DFT results

γ-InSe (R3m) with P on 2% of the Se sites (3.4×10²⁰ cm⁻³), bulk layered crystal, periodic array of neutral dopants, site beside 3 In (in its layer's lower half, along z), at the undoped r2SCAN+rVV10 lattice, site symmetry 3m by r2SCAN+rVV10 (remark: not checked against measurements; another form is close in energy, and other methods may prefer it) -> average P nearest-neighbor distance 2.512 Å, displacement of the P atom from its ideal lattice site 0.06 Å, average bond length of the replaced host atom before doping 2.645 Å, average linear lattice strain if the cell were allowed to relax -0.154 %, lattice strain Δc/c₀ at zero stress -0.799 %, stress-free strain perpendicular to c 0.169 %